Task: estimate the r2SCAN result for the asymmetric 83° (-7 -3 2)/(1 -3 2) GB in θ-phase CuAl2.
Answer: interface excess volume per area 0.11 Å

Q: What does r2SCAN give for a Zn atom (bonded to 4 O; 2.90 Å from the defect) at an O vacancy (charge 0; the missing O was bonded to 1 In and 2 Ga; nearest metals Ga at 1.5 Å, Ga at 1.6 Å, In at 2.3 Å, Zn at 2.9 Å and Zn at 2.9 Å) in a-In–Ga–Zn–O with cation ratio In:Ga:Zn = 1:2:1 (remark: not checked against measurements; a learned potential made the glass; with the core hole its sign may differ)?
A: The Zn 1s XPS binding energy shift (initial-state approximation) referenced to the mean of all Zn sites in the defect-free film is 0.20 eV and the Zn 1s BE shift (initial state only, same atom, defective minus pristine) is -0.02 eV.

Task: estimate the r2SCAN result for a Ga atom (bonded to 4 O at 1.80 to 1.89 Å) (the 3rd highest in coupling of 3 such) in amorphous Ga-Zn-O with Ga:Zn = 5:1 (undefected host, quenched structure no. 7) (remark: such values missed their lab check; a learned potential made the glass).
Answer: ⁷¹Ga quadrupole coupling constant (C_Q) -16.4 MHz and quadrupolar asymmetry 0.61

Q: What does LDA give for a rutile (101) TiO2/HfO2 SL (1 and 3 cation planes in turn, stress-free, space group Pc, the ideal rutile cell's axes, single domain at 0 K and fixed strain) (remark: the same calculation in r2SCAN+rVV10 missed its lab check; the cell is polar, so this may be a frozen ferroelectric's response; undoped rutile TiO2 comes out much too soft)?
A: The mean out-of-plane relative permittivity over a field sweep of ±1 MV cm⁻¹ is 34.4, the induced polarization at 1 MV/cm perpendicular to the layers, stiffer sense is 2.95 μC/cm2, the Ue at 1 MV/cm, field normal to the layers in the stiffer sense is 1.48 J/cm³, the polarization change ΔP from a field of 1 MV/cm perpendicular to the layers, in the softer sense is 2.96 μC/cm2 and the stored energy density at 1 MV/cm applied perpendicular to the layers, softer field sense is 1.48 J/cm³.

Q: What does ωB97M-V//ωB97X-D3(BJ) give for RuCl4 + H2O → RuH(OH)Cl4 (gas phase, oxidative addition) (remark: spin-contaminated)?
A: The κ_Eckart at 100 °C for the highest TS on the triplet path is 1, the κ_Eckart at 200 °C for the highest TS on the triplet path is 1, the κ_Eckart at 300 °C for the highest TS on the triplet path is 1 and the κ_Eckart at 400 °C for the highest TS on the triplet path is 0.99.

Task: estimate the rev-vdW-DF2//r²SCAN+rVV10 result for the etch step (*C)2CH2 + H(g) → (*C)CH3 + *C• (H• breaking the C-C back bond; once the site has reacted with 1 H2) on hydrogen-terminated diamond(111), one H atom per top C (surface unit cell of 0.88 nm²) (remark: not checked against measurements; its electronic state is in doubt).
Answer: reaction energy ΔEr from the isolated reactants to the product -1.40 eV

Q: What does PBEsol on HSE06 geometries give for the H(i)–La(Hf) complex in zircon-type HfSiO4 (charge -1, spin 1/2, about C1 symmetry, nucleus: O with 1 Si at 1.64 Å and 2 Hf at 2.12 to 2.27 Å, 2.09 Å from the atom with the most spin) (remark: this charge is never the stable one)?
A: The ¹⁷O isotropic hyperfine coupling constant is -25.7 MHz, the ¹⁷O anisotropic hfi parameter (A∥ − a)/2 is -10.6 MHz, the ¹⁷O quadrupolar coupling constant CQ is -2.45 MHz and the Voronoi spin population of the atom is 0.062 electrons.

Task: estimate the RPBE result for B2H6 on bare θ-phase TaN(0001) terminating in Ta (coverage 1.12 per nm², reacted: split into BH (on Ta), 3 × H (on Ta) and BH2 (on Ta), 5 B-H bonds opened) (remark: the same calculation in r2SCAN+rVV10 missed its lab check; the surface is metastable, as it has a lower form).
Answer: reactive adsorption energy from the gas (negative if exothermic) -5.24 eV